{"formula": "Ti6Bi2As", "sg": "P31m, #157", "case": "neutral v_Bi center, 27-atom cell, from the pure elements", "xc": "r2SCAN", "formation energy [eV]": 3.01}